Calculations on gaseous SiF2(NEt2) (name: (diethylamido)difluorosilicon) with binary-encounter-Bethe (BEB) theory on G0W0 levels//ωB97X-D3(BJ) (remark: not checked against measurements) yield an electron energy E_max at peak ionization cross section of 82 eV.
With binary-encounter-Bethe (BEB) theory on G0W0 levels//ωB97X-D3(BJ), we obtain for gaseous LiF (name: lithium fluoride) (remark: not checked against measurements) an electron energy E_max at peak ionization cross section of 91 eV.
Calculations on gaseous B(NMe2)2 (name: bis(dimethylamido)boron) with binary-encounter-Bethe (BEB) theory on G0W0 levels//ωB97X-D3(BJ) (remark: not checked against measurements) yield an electron energy E_max at peak ionization cross section of 72 eV.
With binary-encounter-Bethe (BEB) theory on G0W0 levels//ωB97X-D3(BJ), we obtain for gaseous Al(OH)3 (name: trihydroxoaluminium) (remark: not checked against measurements) an electron energy E_max at peak ionization cross section of 88 eV.
Calculations on gaseous SeMe(NiPr2) (name: (diisopropylamido)(methyl)selenium) with binary-encounter-Bethe (BEB) theory on Hartree-Fock orbitals with an ωB97M-V threshold (remark: not checked against measurements) yield an electron energy E_max at peak ionization cross section of 72 eV.
Calculations on gaseous SeMe2 (name: dimethylselenium) with binary-encounter-Bethe (BEB) theory on G0W0 levels//ωB97X-D3(BJ) (remark: not checked against measurements) yield an electron energy E_max at peak ionization cross section of 64 eV.
With binary-encounter-Bethe (BEB) theory on G0W0 levels//ωB97X-D3(BJ), we obtain for gaseous c-Si6H12 (name: cyclohexasilane) (remark: not checked against measurements) an electron energy E_max at peak ionization cross section of 55 eV.
Calculations on gaseous SiMe3(iPr) (name: isopropyltrimethylsilane) with binary-encounter-Bethe (BEB) theory on G0W0 levels//ωB97X-D3(BJ) (remark: not checked against measurements) yield an electron energy E_max at peak ionization cross section of 70 eV.
Calculations on gaseous ZnH(NMe2) (name: (dimethylamido)hydridozinc) with binary-encounter-Bethe (BEB) theory on G0W0 levels//ωB97X-D3(BJ) (remark: not checked against measurements) yield an electron energy E_max at peak ionization cross section of 80 eV.
Calculations on gaseous SiF4(thf) (name: tetrafluoro(tetrahydrofuran)silicon) with binary-encounter-Bethe (BEB) theory on G0W0 levels//ωB97X-D3(BJ) (remark: not checked against measurements) yield an electron energy E_max at peak ionization cross section of 94 eV.
Calculations on gaseous InMe2(nBu) (name: butyldimethylindium) with binary-encounter-Bethe (BEB) theory on G0W0 levels//ωB97X-D3(BJ) (remark: not checked against measurements) yield an electron energy E_max at peak ionization cross section of 72 eV.
Calculations on gaseous SnH2(PH3) (name: dihydrido(phosphine)tin) with binary-encounter-Bethe (BEB) theory on G0W0 levels//ωB97X-D3(BJ) (remark: not checked against measurements) yield an electron energy E_max at peak ionization cross section of 52 eV.
Calculations on gaseous AlMeBr (name: bromo(methyl)aluminium) with binary-encounter-Bethe (BEB) theory on G0W0 levels//ωB97X-D3(BJ) (remark: not checked against measurements) yield an electron energy E_max at peak ionization cross section of 58 eV.
Calculations on gaseous CFI3 (name: fluorotriiodomethane) with binary-encounter-Bethe (BEB) theory on G0W0 levels//ωB97X-D3(BJ) (remark: not checked against measurements) yield an electron energy E_max at peak ionization cross section of 60 eV.
Calculations on gaseous C2HF5 (name: pentafluoroethane) with binary-encounter-Bethe (BEB) theory on G0W0 levels//ωB97X-D3(BJ) (remark: not checked against measurements) yield an electron energy E_max at peak ionization cross section of 118 eV.
With binary-encounter-Bethe (BEB) theory on G0W0 levels//ωB97X-D3(BJ), we obtain for gaseous AsBr (name: arsenic monobromide) (remark: not checked against measurements) an electron energy E_max at peak ionization cross section of 56 eV.
Calculations on gaseous ZnO (name: zinc monoxide) with binary-encounter-Bethe (BEB) theory on Hartree-Fock orbitals with an ωB97M-V threshold (remark: not checked against measurements; spin-contaminated) yield an electron energy E_max at peak ionization cross section of 90 eV.
With binary-encounter-Bethe (BEB) theory on G0W0 levels//ωB97X-D3(BJ), we obtain for gaseous InMe2(tBu) (name: (tert-butyl)dimethylindium) (remark: not checked against measurements) an electron energy E_max at peak ionization cross section of 72 eV.
With binary-encounter-Bethe (BEB) theory on G0W0 levels//ωB97X-D3(BJ), we obtain for gaseous BH2(NEtMe) (name: (ethylmethylamino)borane) (remark: not checked against measurements) an electron energy E_max at peak ionization cross section of 74 eV.
With binary-encounter-Bethe (BEB) theory on G0W0 levels//ωB97X-D3(BJ), we obtain for gaseous SbF4 (name: antimony tetrafluoride) (remark: not checked against measurements) an electron energy E_max at peak ionization cross section of 108 eV.
With binary-encounter-Bethe (BEB) theory on G0W0 levels//ωB97X-D3(BJ), we obtain for gaseous SnH(OMe)3 (name: hydridotrimethoxotin) (remark: not checked against measurements) an electron energy E_max at peak ionization cross section of 80 eV.
Calculations on gaseous GaFI2 (name: fluorodiiodogallium) with binary-encounter-Bethe (BEB) theory on G0W0 levels//ωB97X-D3(BJ) (remark: not checked against measurements) yield an electron energy E_max at peak ionization cross section of 65 eV.
Calculations on gaseous BMeBr2 (name: dibromo(methyl)borane) with binary-encounter-Bethe (BEB) theory on G0W0 levels//ωB97X-D3(BJ) (remark: not checked against measurements) yield an electron energy E_max at peak ionization cross section of 64 eV.
Calculations on gaseous B(iPr)3 (name: triisopropylborane) with binary-encounter-Bethe (BEB) theory on G0W0 levels//ωB97X-D3(BJ) (remark: not checked against measurements) yield an electron energy E_max at peak ionization cross section of 72 eV.
Calculations on gaseous MgCp(vinyl) (name: (cyclopentadienyl)(vinyl)magnesium) with binary-encounter-Bethe (BEB) theory on Hartree-Fock orbitals with an ωB97M-V threshold (remark: not checked against measurements) yield an electron energy E_max at peak ionization cross section of 69 eV.
With binary-encounter-Bethe (BEB) theory on G0W0 levels//ωB97X-D3(BJ), we obtain for gaseous Sb(OMe)3 (name: trimethoxoantimony) (remark: not checked against measurements) an electron energy E_max at peak ionization cross section of 79 eV.
With binary-encounter-Bethe (BEB) theory on G0W0 levels//ωB97X-D3(BJ), we obtain for gaseous Si(OH)3(OEt) (name: ethoxytrihydroxysilane) (remark: not checked against measurements) an electron energy E_max at peak ionization cross section of 86 eV.
With binary-encounter-Bethe (BEB) theory on G0W0 levels//ωB97X-D3(BJ), we obtain for gaseous GaMe2(SiCl3) (name: dimethyl(trichlorosilyl)gallium) (remark: not checked against measurements) an electron energy E_max at peak ionization cross section of 69 eV.
Calculations on gaseous Si(vinyl)3 (name: trivinylsilicon) with binary-encounter-Bethe (BEB) theory on G0W0 levels//ωB97X-D3(BJ) (remark: not checked against measurements) yield an electron energy E_max at peak ionization cross section of 67 eV.
Calculations on gaseous In(NHMe) (name: (methylamido)indium) with binary-encounter-Bethe (BEB) theory on G0W0 levels//ωB97X-D3(BJ) (remark: not checked against measurements) yield an electron energy E_max at peak ionization cross section of 72 eV.
With binary-encounter-Bethe (BEB) theory on G0W0 levels//ωB97X-D3(BJ), we obtain for gaseous CH2NHMe (name: methylaminomethyl radical) (remark: not checked against measurements) an electron energy E_max at peak ionization cross section of 74 eV.
Calculations on gaseous PO(OMe)2 (name: dimethoxooxophosphorus) with binary-encounter-Bethe (BEB) theory on G0W0 levels//ωB97X-D3(BJ) (remark: not checked against measurements) yield an electron energy E_max at peak ionization cross section of 84 eV.